According to rev-vdW-DF2, SiCH3(ads) → CH3(ads) + Si(ads) on Si-terminated CoSi2(111) has a C–Si distance in the transition state, breaking bond of 2.21 Å, a modulus of the imaginary harmonic frequency of the transition structure on a rigid slab of 266 cm-1, a q_Bader(ads) at the TS of -0.07 e and a ZPVE correction to the forward barrier height of -0.06 eV.

According to rev-vdW-DF2, SiCH3* + H* → CH4* + Si* on the Ni-terminated δ-Ni2Si(100) surface (b < a < c) has a C–Si distance in the transition state, breaking bond of 2.16 Å, a carbon-hydrogen distance in the activated complex (bond being formed) of 1.40 Å, a modulus of the imaginary harmonic frequency of the transition structure on a rigid slab of 1297 cm-1, a q_Bader(ads) at the TS of 0.48 e and a ZPVE correction to the forward barrier height of -0.04 eV.

At the rev-vdW-DF2 level, SiI3CH2CHCH2* → CH2CHCH2* + SiI3* on Co/Si-terminated CoSi(100) (remark: a lower path, on which other bonds change too, may exist) shows a C–Si distance in the transition state, breaking bond of 2.40 Å, a modulus of the imaginary harmonic frequency of the transition structure on a rigid slab of 380 cm-1, a q_Bader(ads) at the TS of -0.44 e and a ZPVE correction to the forward barrier height of -0.06 eV.

At the rev-vdW-DF2 level, SiH3CH3* → CH3* + SiH3* on Si-terminated RhSi(011) (MnP-type, b < a < c) shows a C–Si distance in the transition state, breaking bond of 2.35 Å, a modulus of the imaginary harmonic frequency of the transition structure on a rigid slab of 483 cm-1, a q_Bader(ads) at the TS of -0.03 e and a ZPVE correction to the forward barrier height of -0.06 eV.